Calculations on Ni3Pd6Te (C2/m) with DFT-r2SCAN yield a maximum magnetic moment on an individual atom of 1.08 μB, a magnetization of 0.00 T, a magnitude of the spin polarization at the Fermi level of 0.00 % and an energy change from FM to the most stable non-FM ordering of -4 meV per magnetic atom.

Calculations on Ti2Co3RhIn2 (P4/nmm) with DFT-r2SCAN (remark: the magnetic order is undecided) yield a maximum magnetic moment on an individual atom of 1.41 μB, a magnetization of 0.11 T, a magnitude of the spin polarization at the Fermi level of 40 % and an energy change from FM to the most stable non-FM ordering of -20 meV per magnetic atom.

With DFT-r2SCAN, we obtain for CaYFe2Ge2Si2 (Amm2) a maximum magnetic moment on an individual atom of 1.98 μB, a magnetization of 0.00 T and a magnitude of the spin polarization at the Fermi level of 0.00 %.

Calculations on Y2Sc2ZrP3 (Pnma) with r2SCAN+rVV10 yield a maximum magnetic moment on an individual atom of 0.30 μB, a magnetization of 0.00 T, a magnitude of the spin polarization at the Fermi level of 0.00 % and an energy change from FM to the most stable non-FM ordering of -9 meV per magnetic atom.